Simulation summary

According to PBEsol, Bi3Y6TeSe2 [C2/m] has a bulk modulus of 68 GPa.
At the PBEsol level, Mo2TiHfN2 [Imma] shows a bulk modulus of 268 GPa.
According to MACE-MPA-0 (machine-learned potential), Zn3Mg3S4Se2 [P3m1] has a bulk modulus of 56 GPa.
At the PBEsol level, LaAg2SnGe [I4mm] shows a bulk modulus of 85 GPa.
At the SevenNet-0 (machine-learned potential) level, Al5P4Sb [I-4] shows a bulk modulus of 84 GPa.
According to PET-OMAD-S (machine-learned potential), Ru2SbAsS2 [P21] has a bulk modulus of 143 GPa.
According to PET-OMat-S (machine-learned potential), Zr6RuTeSe [P-6] has a bulk modulus of 109 GPa.
According to PBEsol, PtRhScMg [F-43m] has a bulk modulus of 145 GPa.
At the PET-OMat-S (machine-learned potential) level, SnZnCs2Te4 [I-42m] shows a bulk modulus of 14 GPa.
At the PBEsol level, GaSrN [P4/nmm] shows a bulk modulus of 68 GPa.
At the PET-OMat-S (machine-learned potential) level, Ni2Cu4Pt [P-1] shows a bulk modulus of 173 GPa.
According to r²SCAN, Pt8AgAu [P2/m] has a bulk modulus of 236 GPa.
According to GAM, Fr2Se [Fm-3m] has a bulk modulus of 11 GPa.
At the r²SCAN level, CaSrGe [P4/nmm] shows a bulk modulus of 34 GPa.
At the PET-OMAD-S (machine-learned potential) level, Sn5Pd2La4 [C2/m] shows a bulk modulus of 66 GPa.
At the PBEsol level, YNa3Cl6 [R-3] shows a bulk modulus of 22 GPa.
According to PET-OMAD-S (machine-learned potential), In2PAs [P4/mmm] has a bulk modulus of 69 GPa.
According to PBEsol, CuNi4Co3 [P4mm] has a bulk modulus of 224 GPa.
According to PBEsol, Mn4NbTi3 [Pmmm] has a bulk modulus of 209 GPa.
At the MACE-MPA-0 (machine-learned potential) level, AgCoZr4 [P4/mcc] shows a bulk modulus of 102 GPa.
At the MACE-MPA-0 (machine-learned potential) level, Al2IrCoO8 [Immm] shows a bulk modulus of 150 GPa.
At the SevenNet-l3i5+D3(BJ) (machine-learned potential) level, SrKBrI2 [Cmcm] shows a bulk modulus of 17 GPa.
According to PBEsol, AlSc3Ge2Se2 [I4/mmm] has a bulk modulus of 83 GPa.
According to HSE06, Tl2Pd3Se2 [R-3m] has a bulk modulus of 51 GPa.